SCAN predicts that an Al(Si) center (site 2 of 3) in PbSiC₂ (#156) (1 in 9) (remark: doubtful) has a net spin magnetisation per cell of 0.250 Bohr magnetons and a highest spin magnetic moment among all atomic sites of 0.036 Bohr magnetons.